First-principles data

Q: What does HSE06 ΔSCF on r2SCAN+rVV10 geometries give for a Mn atom (in C7H9Mn; bonded to 5 C, and to 2 O of the surface) of the adsorbed product of the step O-H* + Mn(EtCp)2 → O-Mn(EtCp)* + EtCpH on α-cristobalite SiO2(101) with 4.9 single silanols per nm² (coverage 0.61 per nm²) (remark: its lab check passed, but had no case like this; its calibration, in a metal, may not carry over; the product may have lower forms; less sure, as electrons probably drifted into a level that the hole pulls down; about the mean of a spin-split line; less sure for a transition metal in a compound)?
A: The Mn 2p3/2 binding energy (referenced to the vacuum level of the adsorbate-free surface, calibrated to one measured line) is 646.36 eV.